Computed values

Task: estimate the r2SCAN result for Hf4Ti2Si3Ge (Cm).
Answer: average bond length from Si to its 9 closest atoms 2.743 Å and average bond length from Ge to its 9 closest atoms 2.676 Å